{"formula": "gaseous V(NEtMe)3", "case": "name: tris(ethylmethylamido)vanadium", "xc": "B2GP-PLYP-D3(BJ)//ωB97X-D3(BJ)", "remark": "the singlet is spin-contaminated, so the true gap is probably about twice this", "S–T gap E_singlet − E_triplet (without ZPVE) [eV]": 0.45}
{"formula": "gaseous Zn(NEt2)⁺", "case": "triplet, cation of: (diethylamido)zinc", "xc": "B2GP-PLYP-D3(BJ)//ωB97X-D3(BJ)", "remark": "the singlet is spin-contaminated, so the true gap is probably about twice this; the ion is at best metastable", "S–T gap E_singlet − E_triplet (without ZPVE) [eV]": 0.12}
{"formula": "gaseous FeH(CO)3⁻", "case": "triplet, anion of: tricarbonylhydridoiron", "xc": "PBE0-D3(BJ)//ωB97X-D3(BJ)", "remark": "the singlet is spin-contaminated, so the true gap may differ much; a ground state's spin is unsure", "S–T gap E_singlet − E_triplet (without ZPVE) [eV]": 0.25}
{"formula": "gaseous WH2Cl2", "case": "name: dichlorodihydridotungsten", "xc": "PBE0-D3(BJ)//ωB97X-D3(BJ)", "remark": "the singlet is spin-contaminated, so the true gap is probably about twice this", "S–T gap E_singlet − E_triplet (without ZPVE) [eV]": 0.30}
{"formula": "gaseous MoCl2I⁺", "case": "triplet, cation of: dichloroiodomolybdenum", "xc": "r2SCAN-D4//ωB97X-D3(BJ)", "remark": "the singlet is spin-contaminated, so the true gap is probably about twice this", "S–T gap E_singlet − E_triplet (without ZPVE) [eV]": 0.22}
{"formula": "gaseous SbI2⁻", "case": "triplet, anion of: antimony diiodide", "xc": "B2GP-PLYP-D3(BJ)//ωB97X-D3(BJ)", "remark": "a ground state's spin is unsure", "S–T gap E_singlet − E_triplet (without ZPVE) [eV]": 0.01}
{"formula": "gaseous RhCl4⁻", "case": "triplet, anion of: rhodium tetrachloride", "xc": "PBE0-D3(BJ)//ωB97X-D3(BJ)", "S–T gap E_singlet − E_triplet (without ZPVE) [eV]": 0.34}
{"formula": "gaseous TaBr2⁺", "case": "triplet, cation of: tantalum dibromide", "xc": "B2GP-PLYP-D3(BJ)//ωB97X-D3(BJ)", "remark": "the singlet is spin-contaminated, so the true gap is probably about twice this", "S–T gap E_singlet − E_triplet (without ZPVE) [eV]": 0.18}